Calculated properties

1. isolated neutral Li–Pd diatomic system, pair energy minus the sum of the isolated-atom energies, lowest state found: scalar-relativistic ωB97M-V (remark: not checked against measurements) pair potential V(r) at r = 0.35 Å 818.9 eV, pair potential V(r) at r = 0.4 Å 573.3 eV, pair potential V(r) at r = 0.45 Å 410.4 eV, pair potential V(r) at r = 0.5 Å 300.6 eV, pair potential V(r) at r = 0.6 Å 171.1 eV, pair potential V(r) at r = 0.7 Å 102.6 eV
2. isolated neutral Co–Zn diatomic system, pair energy minus the sum of the isolated-atom energies, lowest state found: scalar-relativistic LDA (remark: not checked against measurements) pair potential V(r) at r = 0.6 Å 661.5 eV, pair potential V(r) at r = 0.7 Å 386.8 eV, pair potential V(r) at r = 0.8 Å 234.6 eV, pair potential V(r) at r = 0.9 Å 141.5 eV, pair potential V(r) at r = 1 Å 85.35 eV, pair potential V(r) at r = 1.1 Å 51.99 eV
3. isolated neutral Zn–Ru diatomic system, pair energy minus the sum of the isolated-atom energies, lowest state found: scalar-relativistic MP2 (remark: not checked against measurements) pair potential V(r) at r = 2.2 Å -0.492 eV, pair potential V(r) at r = 2.4 Å -0.593 eV
4. isolated neutral Ca–Sn diatomic system, pair energy minus the sum of the isolated-atom energies, lowest state found: scalar-relativistic Hartree-Fock (remark: not checked against measurements) pair potential V(r) at r = 2 Å 6.028 eV, pair potential V(r) at r = 2.2 Å 2.775 eV, pair potential V(r) at r = 2.4 Å 0.785 eV, pair potential V(r) at r = 2.6 Å -0.311 eV
5. isolated neutral I–Hf diatomic system, pair energy minus the sum of the isolated-atom energies, lowest state found: scalar-relativistic ωB97M-V (remark: not checked against measurements) pair potential V(r) at r = 0.9 Å 462.7 eV, pair potential V(r) at r = 1 Å 298.5 eV
6. an isolated pair of neutral Br and I atoms, lowest electronic state found, relative to the separate atoms: scalar-relativistic r2SCAN (remark: not checked against measurements) pair potential V(r) at r = 0.3 Å 10862.9 eV, pair potential V(r) at r = 0.35 Å 7414.1 eV, pair potential V(r) at r = 0.4 Å 5160.7 eV, pair potential V(r) at r = 0.45 Å 3647.2 eV, pair potential V(r) at r = 0.5 Å 2666.5 eV, pair potential V(r) at r = 0.6 Å 1534.8 eV
7. isolated neutral La–Bi diatomic system, pair energy minus the sum of the isolated-atom energies, lowest state found: scalar-relativistic ωB97M-V (remark: not checked against measurements) pair potential V(r) at r = 0.9 Å 616.3 eV, pair potential V(r) at r = 1 Å 395.8 eV, pair potential V(r) at r = 1.1 Å 260.5 eV
8. isolated neutral K–I diatomic system, pair energy minus the sum of the isolated-atom energies, lowest state found: scalar-relativistic ωB97M-V (remark: not checked against measurements) pair potential V(r) at r = 1.2 Å 90.66 eV, pair potential V(r) at r = 1.3 Å 63.00 eV, pair potential V(r) at r = 1.4 Å 44.06 eV, pair potential V(r) at r = 1.5 Å 31.37 eV, pair potential V(r) at r = 1.6 Å 22.51 eV, pair potential V(r) at r = 1.8 Å 10.96 eV